Pd5La [P6/mmm] by r2SCAN meta-GGA -> superconducting temperature at other mu star (0.10) 3.1 K, superconducting temperature at other mu star (0.16) 1.6 K
GaTaO4 [Pna21], at 600 K by r2SCAN meta-GGA -> cubic forces at classical thermal displacements percent of harmonic 19, four phonon percent of heat carrying phonons scattering 10, tunnelling percent of conductivity 35
InGaTe3 [Cc], holes by r²SCAN with spin–orbit coupling (remark: The undoped crystal's own electrons and holes change the coefficient by 10 μV/K or more up to 10¹⁸ per cm³ at 900 K, and the second set's often at heavier doping and lower temperature too. Those values hang on the gap, and on giving electrons and holes the same relaxation time. r2SCAN usually makes a gap too narrow. HSE06 gives these bands a gap of 1.18 eV) -> Seebeck coefficient at 900 K (doping 1e+18 per cm³) 352 μV/K, Seebeck coefficient at 900 K (doping 1e+19 per cm³) 391 μV/K, Seebeck coefficient at 900 K (doping 1e+20 per cm³) 217 μV/K, Seebeck coefficient at 900 K (doping 1e+21 per cm³) 90 μV/K
VCl3 (vanadium(III) chloride) [P-1], 300 K by r²SCAN+U+rVV10 -> median speed (heat carriers along the best direction) 2.2 km/s, median lifetime (heat carriers along the best direction) 7.5 ps
ordered Sn0.25Ge0.5Si0.25 [I-42d] by r2SCAN meta-GGA -> largest longitudinal e 0.01 C/m², largest longitudinal d 0.1 pC/N, largest shear d 0.6 pC/N, size of hydrostatic d 0.0 pC/N, largest longitudinal g 0.7 mV m/N, largest thickness coupling k2 0.0 %
spinel cadmium manganite by r²SCAN+U -> rms displacement along one axis at 298 K (Cd) 0.086 Å, rms displacement along one axis at 298 K (Mn) 0.075 Å, rms displacement along one axis at 298 K (O) 0.084 Å
cubic sodium antimonide, electrons in the conduction band by r²SCAN with spin–orbit coupling (remark: The undoped crystal's own electrons and holes change the coefficient by 10 μV/K or more up to 10¹⁸ per cm³ at 900 K, and the second set's often at heavier doping and lower temperature too. Those values hang on the gap, and on giving electrons and holes the same relaxation time. r2SCAN usually makes a gap too narrow. HSE06 gives these bands a gap of 0.96 eV) -> Seebeck coefficient at 300 K (doping 1e+18 per cm³) -429 μV/K, Seebeck coefficient at 300 K (doping 1e+19 per cm³) -240 μV/K, Seebeck coefficient at 300 K (doping 1e+20 per cm³) -87 μV/K, Seebeck coefficient at 300 K (doping 1e+21 per cm³) -24 μV/K
AlVO4 (aluminum vanadate) [P-1], hole carriers by HSE06 with spin–orbit coupling (remark: The holes are so heavy that they may hop rather than move in bands, which the calculation assumes) -> Seebeck coefficient at 600 K (doping 1e+18 per cm³) 750 μV/K, Seebeck coefficient at 600 K (doping 1e+19 per cm³) 552 μV/K, Seebeck coefficient at 600 K (doping 1e+20 per cm³) 354 μV/K, Seebeck coefficient at 600 K (doping 1e+21 per cm³) 155 μV/K
Sc5SiS4 [I4/m] by r2SCAN meta-GGA -> plasma energy 4.8 eV, root mean square Fermi speed 0.62 ×10⁶ m/s, states of both spins at Fermi level 0.41 per eV per atom, electron phonon coupling lambda 0.36, transport electron phonon coupling 0.46, phonon energy below which half of the transport coupling lies 22 meV
BeZnSe2 [Pmc21] by r2SCAN meta-GGA -> hole Frohlich coupling 0.767, hole polaron binding 32 meV, mean longitudinal polar phonon 42 meV
AuYSrSe3 [P21/m] by HSE06 with spin–orbit coupling -> undoped carriers of each sign (600 K) 8.3e+15 per cm³, undoped carriers of each sign (900 K) 3e+17 per cm³
GeAsSe [Pnna], 600 K by r²SCAN+rVV10 -> frequency below which heat is carried (50%) 34 cm-1, frequency below which heat is carried (90%) 108 cm-1
Al4SrSb2O12 [I4/m], electrons in the conduction band by r²SCAN with spin–orbit coupling -> Seebeck coefficient at 600 K (doping 1e+18 per cm³) -479 μV/K, Seebeck coefficient at 600 K (doping 1e+19 per cm³) -284 μV/K, Seebeck coefficient at 600 K (doping 1e+20 per cm³) -114 μV/K
SnCo3Ge2 [P6/mmm] by PBEsol with spin–orbit coupling -> resistivity rise at 300 K 0.36 % per K, resistivity at 77 K 1.4 μΩ cm, resistivity of 8nm wire along best of three axes at 300 K 5.3 μΩ cm, current weighted mean free path at 300 K 12 nm, Drude lifetime at 300 K 22 fs, electronic thermal conductivity by Wiedemann Franz at 300 K 81 W/(m K)
B2 AgSc by r2SCAN meta-GGA -> resistivity rise at 300 K 0.35 % per K, resistivity at 77 K 4.2 μΩ cm, resistivity of 8nm wire along best of three axes at 300 K 27 μΩ cm, current weighted mean free path at 300 K 5.1 nm, Drude lifetime at 300 K 8.4 fs, electronic thermal conductivity by Wiedemann Franz at 300 K 36 W/(m K)
CaFe2O4-type Ho2BaO4 by r2SCAN meta-GGA -> mean on site force constant (Ba) 124 N/m, mean on site force constant (Ho) 233 N/m, mean on site force constant (O) 139 N/m